* VCr3 [P4/mmm, no. 123], neutral chromium on the vanadium site (Cr_V), supercell of 32 atoms: DFT-PBEsol electronic DOS in a window of about ±0.4 eV centered on the Fermi energy 0.611 states/eV per atom
* hcp Ag [P63/mmc], Cu substituting for Ag, 1 in 36: rev-vdW-DF2 electronic DOS in a window of about ±0.4 eV centered on the Fermi energy 0.283 states/eV per atom
* VCo2Pt [P4/mmm, no. 123], neutral cobalt-site vacancy (v_Co), supercell of 32 atoms: DFT-PBEsol electronic DOS in a window of about ±0.4 eV centered on the Fermi energy 0.939 states/eV per atom, spin polarisation of the electronic states near the Fermi level -22.67 %, cell spin magnetic moment 5.004 μB, largest on-site spin moment 0.709 μB
* V3CrRh20 [Fmm2, no. 42]: DFT-r2SCAN electronic DOS in a window of about ±0.4 eV centered on the Fermi energy 1.103 states/eV per atom, CrRh5–VRh5 mixing energy (P-62m endmembers as reference) -1.873 meV atom⁻¹
* MgAg2Cu [I-4m2, no. 119], neutral silver on the magnesium site (Ag_Mg), supercell of 36 atoms: OFR2 electronic DOS in a window of about ±0.4 eV centered on the Fermi energy 0.292 states/eV per atom
* Sr2Pt4Ga3Bi [C222, no. 21], neutral bismuth on the gallium site (Bi_Ga) (5-fold site), supercell of 30 atoms: DFT-HSE06 electronic DOS in a window of about ±0.4 eV centered on the Fermi energy 0.344 states/eV per atom
* LaRu2GeSi [I4mm], neutral La vacancy, 25-atom cell: DFT-HSE06 electronic DOS in a window of about ±0.4 eV centered on the Fermi energy 0.339 states/eV per atom
* ZrTa2 [Fd-3m, no. 227], neutral zirconium on the tantalum site (Zr_Ta), supercell of 24 atoms: r²SCAN-L electronic DOS in a window of about ±0.4 eV centered on the Fermi energy 1.839 states/eV per atom
* Mg3ScZr2 [C2/m]: WC electronic DOS in a window of about ±0.4 eV centered on the Fermi energy 0.932 states/eV per atom
* Hf2TaNbC4 [R-3m, no. 166], neutral carbon self-interstitial (C_i), supercell of 32 atoms: DFT-HSE06 electronic DOS in a window of about ±0.4 eV centered on the Fermi energy 0.216 states/eV per atom
* Sr3BiO6 [R-3, no. 148]: DFT-r2SCAN electronic DOS in a window of about ±0.4 eV centered on the Fermi energy 0.965 states/eV per atom
* Pd4BiP [Cm, no. 8]: DFT-PBEsol electronic DOS in a window of about ±0.4 eV centered on the Fermi energy 0.364 states/eV per atom
* AgCu2I2Br2 [Cmm2]: DFT-PBEsol electronic DOS in a window of about ±0.4 eV centered on the Fermi energy 0.767 states/eV per atom
* Heusler ScCu2Ga [Fm-3m, no. 225]: DFT-r2SCAN electronic DOS in a window of about ±0.4 eV centered on the Fermi energy 0.329 states/eV per atom
* In3SbTe2 [C2/m]: SOGGA11 electronic DOS in a window of about ±0.4 eV centered on the Fermi energy 0.290 states/eV per atom
* Ca3PdZn8 [C2/m, no. 12], cadmium incorporated on the calcium sublattice (Cd_Ca) (16-fold site), 1 out of 9: rev-vdW-DF2 electronic DOS in a window of about ±0.4 eV centered on the Fermi energy 0.392 states/eV per atom
* Bi3Se4 [R-3m], P substituting for Se (6-fold site), 1 in 16: GAM electronic DOS in a window of about ±0.4 eV centered on the Fermi energy 0.338 states/eV per atom
* CaPd6Cu6 [C2/m, no. 12], neutral copper on the palladium site (Cu_Pd) (site 3 of 3), supercell of 26 atoms: DFT-HSE06 electronic DOS in a window of about ±0.4 eV centered on the Fermi energy 0.227 states/eV per atom
* TaW2N3 [P3m1, no. 156], carbon incorporated on the nitrogen sublattice (C_N) (site 3 of 6), 1 out of 24: MS0 electronic DOS in a window of about ±0.4 eV centered on the Fermi energy 0.573 states/eV per atom
* Fe2Ni7 [P-62m, no. 189], neutral iron-site vacancy (V_Fe), supercell of 27 atoms: DFT-PBEsol electronic DOS in a window of about ±0.4 eV centered on the Fermi energy 1.143 states/eV per atom, spin polarisation of the electronic states near the Fermi level -53.58 %, cell spin magnetic moment 26.65 μB, largest on-site spin moment 2.922 μB
* Sc8N5 [R-3m], neutral Sc vacancy (site 3 of 4), 52-atom cell: r²SCAN+rVV10 electronic DOS in a window of about ±0.4 eV centered on the Fermi energy 0.411 states/eV per atom
* Ti3NbGe5Si3 [P2, no. 3]: DFT-r2SCAN electronic DOS in a window of about ±0.4 eV centered on the Fermi energy 0.295 states/eV per atom
* Ni3Cu3Al2 [P3m1, no. 156], palladium incorporated on the nickel sublattice (Pd_Ni) (next to 12 Ni), 16.7% Pd doping: DFT (LDA) electronic DOS in a window of about ±0.4 eV centered on the Fermi energy 0.821 states/eV per atom, spin polarisation of the electronic states near the Fermi level -21.19 %, cell spin magnetic moment 1.477 μB, largest on-site spin moment 0.531 μB
* TiMoAl4 [Imma, no. 74]: DFT-HSE06 electronic DOS in a window of about ±0.4 eV centered on the Fermi energy 0.286 states/eV per atom, spin polarisation of the electronic states near the Fermi level -1.67 %, largest on-site spin moment 0.528 μB